Computed values

Within r²SCAN+U, Mg2Ta2VO8 in C2/c (at 300 K) is found to have a lattice thermal conductivity of 5.7 W/m·K, a lattice thermal conductivity κ_l in the absence of isotopic disorder of 5.7 W/m·K, a phonon thermal conductivity for a grain size of 100 nm of 3.7 W/m·K, a phonon thermal diffusivity of 2.1 mm²/s, a heat capacity at constant volume (C_v) of 2.75 MJ/(m³ K) and a heat-capacity-weighted anharmonic linewidth (% of frequency) of 1.5.
Within r²SCAN+rVV10, Ga3AlSe4 in P63mc, hexagonal (at 600 K) is found to have a lattice thermal conductivity of 7.9 W/m·K, a lattice thermal conductivity κ_l in the absence of isotopic disorder of 8.1 W/m·K, a phonon thermal conductivity for a grain size of 100 nm of 5.1 W/m·K, a phonon thermal diffusivity of 4.8 mm²/s, a heat capacity at constant volume (C_v) of 1.65 MJ/(m³ K) and a heat-capacity-weighted anharmonic linewidth (% of frequency) of 1.8.